The (11-2) surface of FeCo4Ga in C2/m (slab: large) was studied in RPBE, where its DFT-RPBE adsorption energy E<sub>ads</sub> of O equals -0.124 eV.
Within G₀W₀@r²SCAN, orthorhombic LaPS in Pnma (start: r²SCAN) is found to have a smallest direct quasiparticle gap from G0W0 on top of r2SCAN of 1.43 eV and an E<sub>g</sub>,dir − E<sub>g</sub> (G0W0 on r2SCAN) of 0.48 eV.
triclinic MgBa<sub>7</sub>As<sub>16</sub>S<sub>32</sub> in P1 was studied in HSEsol, where its theoretical bandgap energy equals 2.37 eV.
Hf3O in R-3c was studied in r²SCAN, where its incompressibility equals 158 GPa.
tetragonal NbTaHf in P4/nmm was studied in r²SCAN, where its incompressibility equals 142 GPa.
alpha-V<sub>2</sub>Zn<sub>2</sub>O<sub>7</sub> was studied in HSE, where its theoretical direct gap E<sub>g</sub>^dir equals 4.10 eV.
Within GGA-PBEsol, tetragonal SnYb in P4/mmm is found to have a non-f band gap (PBEsol, valence from the Hubbard-I limit) of 0.0 eV.
rhombohedral ordered Cd<sub>0.2</sub>Zn<sub>0.8</sub>Se in R3m was studied in derived from a search for surface states (r²SCAN+rVV10) (remark: may differ on a face or cut of like energy), where its fraction of the bulk semilocal band gap retained at the surface equals 100 %.
Within r²SCAN, AcMg2Si2 in P4/mmm is found to have a crystallographic density D<sub>x</sub> of 4.80 g/cm³, a formation energy with respect to competing phases of -26 meV atom⁻¹, an atomization energy per atom of 3.74 eV per atom and a DOS(E<sub>F</sub>) of 0.30 per eV per atom.
Within r²SCAN, Ta8Sn in R-3 is found to have a modulus of elasticity in shear of 57 GPa and an E of 157 GPa.
Within r²SCAN+rVV10, the (0001) surface plane of rhombohedral In<sub>4</sub>HgAs<sub>4</sub>Se in R3m is found to have a surface energy of 0.66 J m⁻².
rhombohedral IrFe<sub>3</sub>Zr<sub>2</sub> in R-3m was studied in r²SCAN, where its magnetization M equals 1.10 μ_B/atom.
Within the study of adsorption in HSE06 (starting from r²SCAN's structures), the (0001) surface plane of hexagonal ordered Hf<sub>0.5</sub>Zr<sub>0.5</sub> in P-6m2 (remark: on one of two sides that nearly tie) is found to have an adsorption energy E<sub>ads</sub> of CO calculated with the HSE06 hybrid functional of -3.495 eV.
The (210) surface plane of orthorhombic BiSc<sub>2</sub>Te in Pbcm was studied in r²SCAN+rVV10, where its surface energy equals 0.92 J m⁻².
A neutral vacancy on the La sublattice in orthorhombic AuLa<sub>4</sub>Te<sub>3</sub> in Cmmm (La-rich) was studied in r²SCAN+rVV10, where its formation energy E<sub>f</sub> equals 2.55 eV.
InIrO4 in Cmmm was studied in GGA-PBEsol, where its cell volume per atom equals 11.9 Å³ per atom.
Within r²SCAN, trigonal Nb<sub>6</sub>NiLi<sub>5</sub>O<sub>18</sub> in P3 is found to have a modulus of elasticity in shear of 69 GPa and an E of 177 GPa.
Within r²SCAN, the (001) surface plane of triclinic RhHf<sub>15</sub>C<sub>8</sub>N<sub>8</sub> in P1 is found to have a surface energy of 2.03 J m⁻².
tetragonal CuPd<sub>5</sub>Mn<sub>2</sub> in I4/mmm was studied in r²SCAN, where its largest local moment equals 4.14 μ_B, its magnetization equals 0.93 T, its abs((N_↑ − N_↓)/(N_↑ + N_↓)) at E<sub>F</sub> equals 31 % and its energy of the lowest non-ferromagnetic order relative to the ferromagnetic state equals 8 meV per magnetic atom.
Within r²SCAN+U, barium hexaferrite (Fe<sub>12</sub>BaO<sub>19</sub>) is found to have a modulus of elasticity in shear of 81 GPa and an E of 212 GPa. In experiments on it, the Young's modulus is 152 GPa (298 K, isotropic material).
monoclinic MoAs<sub>2</sub> in C2/m was studied in r²SCAN, where its heat of formation equals -0.27 eV per atom.
Within r²SCAN+rVV10, monoclinic Ta<sub>2</sub>Zn<sub>3</sub>O<sub>8</sub> in C2/c is found to have a heat of formation of -2.47 eV per atom.
hexagonal ZnCaGe in P6<sub>3</sub>/mmc was studied in r²SCAN, where its modulus of elasticity in shear equals 40 GPa and its E equals 97 GPa.
Within a hydrogen-like model (on r²SCAN+rVV10's band mass), a Zn interstitial defect in cubic ordered Mg<sub>0.25</sub>Hg<sub>0.75</sub>S in P-43m (remark: a hydrogen-like estimate) is found to have an E<sub>C</sub> − E<sub>D</sub> (DD-RSH-CAM) of 0.01 eV and a distance of the deepest charge transition level from the closer band edge, calculated with DD-RSH-CAM of 0.02 eV.
orthorhombic ordered In<sub>0.5</sub>Al<sub>0.5</sub>N in Pna2<sub>1</sub> was studied in HSEsol, where its theoretical bandgap energy equals 2.87 eV. Experiment gives In0.5Al0.5N (alloy, wurtzite, P63mc) an optical gap of 2.56 eV (film, sputtered on sapphire, degenerate n-type 10^20-10^21 cm-3, Burstein-Moss shifted).
rhombohedral Al<sub>4</sub>B<sub>6</sub>O<sub>15</sub> in R3 was studied in r²SCAN, where its cell volume per atom equals 9.8 Å³ per atom.
Within r²SCAN, the (021) surface plane of orthorhombic AlGa<sub>15</sub>Ir<sub>24</sub>La<sub>8</sub> in Cmm2 is found to have a surface energy of 1.75 J m⁻².
Within r²SCAN, rhombohedral Ir<sub>13</sub>Mn<sub>4</sub>Nd<sub>2</sub> in R3m is found to have a modulus of elasticity in shear of 101 GPa and an E of 263 GPa.
orthorhombic Al<sub>20</sub>BiGd<sub>11</sub>O<sub>48</sub> in F222 was studied in r²SCAN (remark: the magnetic order is undecided), where its magnetization M equals 0.09 μ_B/atom.
Within GW (G₀W₀@r²SCAN), tetragonal Al<sub>2</sub>Ca<sub>3</sub>O<sub>6</sub> in I4/mmm is found to have a theoretical bandgap energy of 5.27 eV.
Within r²SCAN, monoclinic In<sub>2</sub>Ti<sub>6</sub>O in C2/m is found to have a heat of formation of -0.84 eV per atom.
Within r²SCAN, the (01-11) surface plane of trigonal Al<sub>2</sub>Fe<sub>3</sub>V in P-3m1 is found to have a surface energy of 2.30 J m⁻².